DFT results

compound	method	remark	result
TiO₂(101) (rutile type) with a Zr(0001) overlayer	r2SCAN+rVV10	this method failed its lab check	work of interfacial separation per unit area 3.28 J m-2; work of adhesion (limited to the metal's work of cohesion) 3.28 J m-2; equilibrium contact angle 47 deg
cubic ScRh₃(110) on tetragonal ZnGeAs₂(110)	r2SCAN+rVV10	this method failed a lab check: work of separation	interface separation energy 3.34 J m-2
cubic Ca(110) on orthorhombic Bi₂SiO₅(110)	r2SCAN+rVV10	-	shortest interatomic distance across the interface 2.15 Å; interfacial dipole shift 0.42 eV
R-3m PtCoO2(01-12) on P-4m2 AlInAs2(100) [zincblende (110)]	r2SCAN+rVV10	this method failed a lab check: work of separation	interface separation energy 1.83 J m-2